DFT results

harmonic transition-state theory on RPBE//rev-vdW-DF2 predicts that the CH2CC(O)CHCCC* + O* → CHCC(O)CHCCC* + OH* step on the (211) surface of Ir (remark: a much lower path may exist) has a log10(k_f/s⁻¹) at 200 °C, per site at unit coverages of -14.6, a log10(k_f/s⁻¹) at 300 °C, per site at unit coverages of -9.9, a log10(k_f/s⁻¹) at 400 °C, per site at unit coverages of -6.6 and a 300 °C reverse rate constant per site at unit coverages, log10(k/s⁻¹) of -11.1. harmonic transition-state theory on RPBE//rev-vdW-DF2 gives dissociation of adsorbed AlHF2 into AlF2* and H* on Al-terminated Al3Ti(110) a log10 k_fwd (s⁻¹) at 200 °C of 10.2, a log10 k_fwd (s⁻¹) at 300 °C of 10.8, a log10 k_fwd (s⁻¹) at 400 °C of 11.2, a 300 °C reverse rate constant per site at unit coverages, log10(k/s⁻¹) of 11.0 and a log₁₀ of the surface reaction probability per collision from the gas phase at 300 °C of 0.0. harmonic transition-state theory on r2SCAN+rVV10//rev-vdW-DF2 gives the reaction Ni(CH2CHCH2)* + H* → Ni* + CH3CHCH2* on Ni/Si-terminated NiSi(111) (remark: the same calculation in rev-vdW-DF2 missed its lab check on barriers; the saddle is only one stage's, and another may be higher; DFT didn't follow the whole path) a log10(k_f/s⁻¹) at 200 °C, per site at unit coverages of -1.8, a log10(k_f/s⁻¹) at 300 °C, per site at unit coverages of 0.9, a log10(k_f/s⁻¹) at 400 °C, per site at unit coverages of 2.9 and a 300 °C reverse rate constant per site at unit coverages, log10(k/s⁻¹) of 2.5. harmonic transition-state theory on r2SCAN+rVV10//rev-vdW-DF2 predicts that decomposition of adsorbed RhCl(PF3)2 to adsorbed RhCl(PF3) and adsorbed PF3 on Rh(111) with 10.2 preadsorbed Si atoms per nm² (lateral cell area: 1.57 nm²) (remark: the same calculation in rev-vdW-DF2 missed its lab check on clean surfaces' barriers; an adsorbed state may be short-lived; it may split as it lands; the surface itself rearranges; only an estimate, as no saddle converged; the slab's lower magnetic state isn't used; may be too fast, as any rise to the separated fragments isn't counted) has a log10 k_fwd (s⁻¹) at 200 °C of 6.1, a log10 k_fwd (s⁻¹) at 300 °C of 7.1 and a log10 k_fwd (s⁻¹) at 400 °C of 7.9. harmonic transition-state theory on rev-vdW-DF2 gives conversion of adsorbed cyclic CCCCHCHCH into adsorbed CCHCHCHCC on RuAl(100) with Al termination (remark: this method missed its lab check on barriers; only an estimate, as no saddle converged) a log10 k_fwd (s⁻¹) at 200 °C of -9.0, a log10 k_fwd (s⁻¹) at 300 °C of -5.2, a log10 k_fwd (s⁻¹) at 400 °C of -2.4 and a log10 k_b(300 °C) in s⁻¹, backward reaction of 6.1. harmonic transition-state theory on RPBE//rev-vdW-DF2 gives cyclo[C(CH2CH3)(SiCl)CHCHCHCH]* decomposition to adsorbed ethylcyclopentadienyl and SiCl* over Si-terminated NiSi2(111) (remark: no saddle, as the path falls straight to the products) a log10 k_fwd (s⁻¹) at 200 °C of 11.3, a log10 k_fwd (s⁻¹) at 300 °C of 11.8, a log10 k_fwd (s⁻¹) at 400 °C of 12.1 and a 300 °C reverse rate constant per site at unit coverages, log10(k/s⁻¹) of 9.5. harmonic transition-state theory on r2SCAN+rVV10//rev-vdW-DF2 gives SiH3I* → SiH3* + I* on Si-terminated C54-TiSi2(111) (15.4 preadsorbed Si/nm²) (1.36 nm² surface supercell) (remark: the same calculation in rev-vdW-DF2 missed its lab check on clean surfaces' barriers; the surface itself rearranges; the layer is metastable) a log10 k_fwd (s⁻¹) at 200 °C of 8.1, a log10 k_fwd (s⁻¹) at 300 °C of 8.8, a log10 k_fwd (s⁻¹) at 400 °C of 9.3 and a log₁₀ of the surface reaction probability per collision from the gas phase at 300 °C of -2.9. harmonic transition-state theory on rev-vdW-DF2 gives B2* → 2 B* on Si-terminated tetragonal WSi2(112) (remark: this method missed its lab check on barriers; the surface itself rearranges; the barrier may be too low, as DFT didn't follow the whole path) a log10 k_fwd (s⁻¹) at 200 °C of -4.1, a log10 k_fwd (s⁻¹) at 300 °C of -1.1 and a log10 k_fwd (s⁻¹) at 400 °C of 1.0. harmonic transition-state theory on optB88-vdW//rev-vdW-DF2 gives the reaction Mo(C6H6)2* + O* → Mo(cyclo[CCHCHCHCHCH])(C6H6)* + OH* on Mo(110) precovered with 9.1 O per nm² (1.75 nm² surface supercell) (remark: the same calculation in rev-vdW-DF2 missed its lab check on clean surfaces' barriers; the barrier may be far too high, as the path may not begin at the reactant's lowest pose; may be too fast, as any rise to the separated fragments isn't counted) a log10(k_f/s⁻¹) at 200 °C, per site at unit coverages of -4.1, a log10(k_f/s⁻¹) at 300 °C, per site at unit coverages of -1.1 and a log10(k_f/s⁻¹) at 400 °C, per site at unit coverages of 1.0. harmonic transition-state theory on rev-vdW-DF2 gives RuCl3* dissociation to RuCl2* + Cl* at the (0001) surface of ruthenium (remark: this method missed its lab check on barriers; no saddle, as the path falls straight to the products) a log10 k_fwd (s⁻¹) at 200 °C of 13.0, a log10 k_fwd (s⁻¹) at 300 °C of 13.0, a log10 k_fwd (s⁻¹) at 400 °C of 12.9 and a 300 °C reverse rate constant per site at unit coverages, log10(k/s⁻¹) of 6.1. harmonic transition-state theory on RPBE//rev-vdW-DF2 gives dissociation of adsorbed (CH3)3CN into CH3C(CH2)(CH3)N* and H* on Si-terminated TaSi2(10-12) (remark: the surface itself rearranges) a log10 k_fwd (s⁻¹) at 200 °C of -5.6, a log10 k_fwd (s⁻¹) at 300 °C of -2.4, a log10 k_fwd (s⁻¹) at 400 °C of -0.2 and a 300 °C reverse rate constant per site at unit coverages, log10(k/s⁻¹) of -4.3. harmonic transition-state theory on rev-vdW-DF2 predicts that the reaction AlH3I* + Cu* → AlH2I* + CuH* on Cu(111) (remark: this method missed its lab check on barriers; a bond is so stretched that an adsorbate may be little more than its pieces) has a log10(k_f/s⁻¹) at 200 °C, per site at unit coverages of 11.4, a log10(k_f/s⁻¹) at 300 °C, per site at unit coverages of 11.7 and a log10(k_f/s⁻¹) at 400 °C, per site at unit coverages of 12.0. harmonic transition-state theory on RPBE//rev-vdW-DF2 gives dissociation of adsorbed SiF2CH3 into SiFCH3* and F* on Si-terminated t-MoSi2(112) (tetragonal) (remark: no saddle was found on the path) a log10 k_fwd (s⁻¹) at 200 °C of 5.5, a log10 k_fwd (s⁻¹) at 300 °C of 6.8, a log10 k_fwd (s⁻¹) at 400 °C of 7.7 and a 300 °C reverse rate constant per site at unit coverages, log10(k/s⁻¹) of 8.0. harmonic transition-state theory on optB88-vdW//rev-vdW-DF2 predicts that the reaction Al(CH3)* → Al* + CH3* on Al/Ni-terminated NiAl(110) precovered with 12.8 Al per nm² (0.94 nm² surface supercell) (remark: the same calculation in rev-vdW-DF2 missed its lab check on clean surfaces' barriers) has a log10 k_fwd (s⁻¹) at 200 °C of 5.2, a log10 k_fwd (s⁻¹) at 300 °C of 6.4 and a log10 k_fwd (s⁻¹) at 400 °C of 7.2. harmonic transition-state theory on optB88-vdW//rev-vdW-DF2 predicts that the reaction SiF3I* → SiF3* + I* on Si-terminated NbSi2(10-12) (remark: the same calculation in rev-vdW-DF2 missed its lab check on barriers) has a log10 k_fwd (s⁻¹) at 200 °C of 10.8, a log10 k_fwd (s⁻¹) at 300 °C of 11.0, a log10 k_fwd (s⁻¹) at 400 °C of 11.2, a 300 °C reverse rate constant per site at unit coverages, log10(k/s⁻¹) of -0.2 and a log₁₀ of the surface reaction probability per collision from the gas phase at 300 °C of -2.0. harmonic transition-state theory on optB88-vdW//rev-vdW-DF2 predicts that SiBrCH3* → CH3* + SiBr* on the Si-terminated TiSi(210) surface (b < c < a) (remark: the same calculation in rev-vdW-DF2 missed its lab check on barriers) has a log10 k_fwd (s⁻¹) at 200 °C of 0.9, a log10 k_fwd (s⁻¹) at 300 °C of 3.1, a log10 k_fwd (s⁻¹) at 400 °C of 4.6 and a 300 °C reverse rate constant per site at unit coverages, log10(k/s⁻¹) of 9.5.